Calculated properties

| Formula | Symmetry | System | Functional | Remark | Total magnetic moment per atom [μB per atom] |
|---|---|---|---|---|---|
| tetragonal PdFeOTe | P4/nmm | -1.5% uniaxial strain along [110] | optB88-vdW+U | - | 1.03 |
| monoclinic HgMn3STe3 | C2 | - | r²SCAN | - | 0.00 |
| tetragonal AgMn2TlTe4 | I-42m | - | HISS | - | 0.00 |
| hexagonal Gd2O3 | - | -3.6% biaxial strain in the (10-10) plane | PBEsol+SOC | - | 2.78 |
| BaMo2O4 | I41/amd | on the lattice of CaMo2O4 | r2SCAN0 | - | 0.00 |
| tetragonal PdNi2Al | P4/mmm | at 7.5 GPa | v2-sregTM | - | 0.19 |
| NiSnO3 | R-3 | - | HSE06 | - | 0.40 |
| monoclinic CuNiO2 | C2/m | - | r2SCAN+SOC | doubtful | 0.25 |